First-principles data

Within harmonic transition-state theory on optB88-vdW//rev-vdW-DF2, the reaction COH* → OH* + C* on Al-terminated D023-ZrAl3(110) (remark: the same calculation in rev-vdW-DF2 missed its lab check on barriers) is found to have a log10 kb (s⁻¹ per site, unit coverages) at 300 °C of -5.9.

Within harmonic transition-state theory on optB88-vdW//rev-vdW-DF2, the reaction Ru(acac)2(CO)2* → Ru(acac)(CO)2* + acac* on Ru(0001) (acac: acetylacetonate) (remark: the same calculation in rev-vdW-DF2 missed its lab check on barriers; a ligand is bound by another atom than usual; DFT didn't follow the whole path) is found to have a log10 kb (s⁻¹ per site, unit coverages) at 300 °C of -4.5.

Rh(cyclo[C(CHCH3)CHCHCHCH])(chd)* → Rh(chd)* + cyclo[C(CHCH3)CHCHCHCH]* on Rh(100) (chd: 1,3-cyclohexadiene) was studied in harmonic transition-state theory on rev-vdW-DF2 (remark: this method missed its lab check on barriers; the barrier may be far too high, as the path may not begin at the reactant's lowest pose; the path may not begin at the reactant's pose; DFT didn't follow the whole path), where its log10 kb (s⁻¹ per site, unit coverages) at 300 °C equals 7.4.

Within harmonic transition-state theory on rev-vdW-DF2, the reaction SiI* + H* → HI* + Si* on Si-terminated NiSi2(111) precovered with 15.6 Si per nm² (1.15 nm² cell) (remark: this method missed its lab check on clean surfaces' barriers; an adsorbed state may be short-lived; the surface itself rearranges; no saddle, and the path may rise further) is found to have a log10 kb (s⁻¹ per site, unit coverages) at 300 °C of 8.4.

SiH3CH3* dissociation to CH3* and SiH3* on the Si-terminated NbSi2(10-12) surface at a precoverage of 5.2 I nm⁻² (1.53 nm² cell) was studied in harmonic transition-state theory on r2SCAN+rVV10//rev-vdW-DF2 (remark: the same calculation in rev-vdW-DF2 missed its lab check on clean surfaces' barriers; the layer rearranges into a higher form than its reference, and a lower one may exist; an adsorbed state may be short-lived; the surface itself rearranges; a lower path, on which other bonds change too, may exist), where its log10 kb (s⁻¹ per site, unit coverages) at 300 °C equals -10.2.

CHCHCCHCH* + O* -> CHCHCCHC* + OH* on Ir (100) was studied in harmonic transition-state theory on rev-vdW-DF2 (remark: this method missed its lab check on barriers), where its log10 kb (s⁻¹ per site, unit coverages) at 300 °C equals 11.7.

*Si2H6 + *I → *SiH3SiH2 + *HI over Si-terminated TiSi(210) (cell axes b < c < a) was studied in harmonic transition-state theory on optB88-vdW//rev-vdW-DF2 (remark: the same calculation in rev-vdW-DF2 missed its lab check on barriers; only an estimate, as no saddle converged), where its log10 kb (s⁻¹ per site, unit coverages) at 300 °C equals 8.7.

the reaction Si2H6* → 2 SiH3* on Ni/Si-terminated NiSi(111) precovered with 1.9 Me-amd per nm² (1.54 nm² cell, Me-amd: N,N'-dimethylacetamidinate) was studied in harmonic transition-state theory on rev-vdW-DF2 (remark: this method missed its lab check on clean surfaces' barriers; the layer rearranges into a higher form than its reference, and a lower one may exist; the search may have missed a lower arrangement of the layer; the barrier may be far too high, as the top wasn't joined to the reactant; getting through the layer probably has a higher barrier; no saddle, as the path falls straight to the products), where its log10 kb (s⁻¹ per site, unit coverages) at 300 °C equals -1.0.

the step in which adsorbed Al(C2H5)3 and adsorbed RuCl2(CO)3 react to give adsorbed Al(C2H5)3Cl and adsorbed RuCl(CO)3 on Al/Ru-terminated RuAl(110) was studied in harmonic transition-state theory on optB88-vdW//rev-vdW-DF2 (remark: the same calculation in rev-vdW-DF2 missed its lab check on barriers; a bond is so stretched that an adsorbate may be little more than its pieces; the barrier may be too low, as DFT didn't follow the whole path), where its log10 kb (s⁻¹ per site, unit coverages) at 300 °C equals 5.5.

Within harmonic transition-state theory on r2SCAN+rVV10//rev-vdW-DF2, the reaction H2* + Cl* → HCl* + H* on Ni-terminated δ-Ni2Si(100) (axes b < a < c) precovered with 5.7 Cl per nm² (1.05 nm² cell) (remark: the same calculation in rev-vdW-DF2 missed its lab check on clean surfaces' barriers; an adsorbed state may be short-lived) is found to have a log10 kb (s⁻¹ per site, unit coverages) at 300 °C of 7.9.

the reaction CH3CH2I* → C2H5* + I* on Mo(110) precovered with 4.5 N(CH3)2 per nm² (1.12 nm² cell) was studied in harmonic transition-state theory on rev-vdW-DF2 (remark: this method missed its lab check on clean surfaces' barriers; the layer rearranges into a higher form than its reference, and a lower one may exist; the barrier may be too low, as DFT didn't follow the whole path), where its log10 kb (s⁻¹ per site, unit coverages) at 300 °C equals -0.4.

the reaction Mo((CH3)3CNH2)((CH3)3CN)(NH)* → Mo((CH3)3CN)(NH)* + (CH3)3CNH2* on Mo/N-terminated β-Mo2N(001) was studied in harmonic transition-state theory on rev-vdW-DF2 (remark: this method missed its lab check on barriers; the program warned about an electronic state), where its log10 kb (s⁻¹ per site, unit coverages) at 300 °C equals 3.7.

the reaction SiH2Br2* → SiHBr2* + H* on Si-terminated hexagonal MoSi2(10-11) was studied in harmonic transition-state theory on rev-vdW-DF2 (remark: this method missed its lab check on barriers; the surface itself rearranges; a bond is so stretched that an adsorbate may be little more than its pieces; the saddle is mainly another motion than the bond's breaking; further bonds break past the saddle), where its log10 kb (s⁻¹ per site, unit coverages) at 300 °C equals 1.3.

SiHI3* → SiHI2* + I* on the Sc/Si-terminated ScSi(010) surface (lattice constants c < a < b) was studied in harmonic transition-state theory on rev-vdW-DF2 (remark: this method missed its lab check on barriers; it probably has a faster way to split; no saddle, as the path falls straight to the products; a reactant or product has no intact minimum), where its log10 kb (s⁻¹ per site, unit coverages) at 300 °C equals 8.9.

Within harmonic transition-state theory on RPBE//rev-vdW-DF2, the Si2H6* → SiH3SiH2* + H* step on Si-terminated CoSi2(111) at a 1,4-diisopropyl-1,4-diazabutadiene (iPr-dad) precoverage of 0.7 nm⁻² (1.49 nm² cell, iPr-dad: 1,4-diisopropyl-1,4-diazabutadiene) is found to have a log10 kb (s⁻¹ per site, unit coverages) at 300 °C of 0.5 and a log10 of the reactive sticking coefficient at 300 °C, neglecting site blocking by the layer of -10.1.

SiH3CH3* dissociation to CH3* and SiH3* on the Si-terminated TaSi2(10-12) surface at a precoverage of 6.5 I nm⁻² (1.53 nm² cell) was studied in harmonic transition-state theory on optB88-vdW//rev-vdW-DF2 (remark: the same calculation in rev-vdW-DF2 missed its lab check on clean surfaces' barriers; the surface itself rearranges; the layer rearranges into a higher form than its reference, and a lower one may exist; an adsorbed state may be short-lived; the barrier may be far too high, as the path may not begin at the reactant's lowest pose; the search may have missed a lower arrangement of the layer; only an estimate, as no saddle converged), where its log10 kb (s⁻¹ per site, unit coverages) at 300 °C equals 8.3.